Simulation summary

Ni5Si2 [#66] by DFT-r2SCAN -> average Bader charge of Ni -0.19 e, average Bader charge of Si 0.48 e
La2IrAgZn [#11] by DFT-r2SCAN -> shear modulus of elasticity 15.2 GPa, Young's modulus (Y) 41.8 GPa, ν 0.37, density 8.63 g cm⁻³, bulk modulus (K) 52.2 GPa, universal anisotropy 1.3
Mg3Ru3Ge2Si [P-62m] by DFT-r2SCAN -> EFG V_zz (Mg) -1.06 ×10²¹ V/m², (V_xx − V_yy)/V_zz at the Mg site 0.26, magnitude of the Mg quadrupole coupling constant 5.11 MHz, maximum magnesium nuclear quadrupole resonance (NQR) frequency 1.51 MHz, EFG V_zz (Ru) 5.19 ×10²¹ V/m², (V_xx − V_yy)/V_zz at the Ru site 0.07
MnNbTe5 [#63] by r2SCAN+rVV10 -> avg. Bader vol. (Mn) 12.3 Å³, avg. Bader vol. (Nb) 14.8 Å³, avg. Bader vol. (Te) 33.6 Å³
RuZnSn4 [#140] by DFT-r2SCAN -> L* 82, redness (a*) -2, b* value 1, chroma C* 2
RbNaSr2Br6 [#146] by r2SCAN+rVV10 -> in-plane electron effective mass m*_ab 0.37 m0, electron effective mass along c 0.39 m0
MgRu2Ga2 [#127] by DFT-r2SCAN -> L* 75, redness (a*) 3, b* value 13, chroma C* 14
Cs2MnV2O6Br2 [Cmm2] by r2SCAN+U -> electron DOS effective mass 15 m0, 300 K effective density of conduction-band states N_C 1.5e+21 cm^-3, energy offset of the next same-spin conduction band 0.01 eV, hole effective mass 12 m0, density of states effective mass of holes 12 m0, hole effective density of states (Nv) at 300 K 1e+21 cm^-3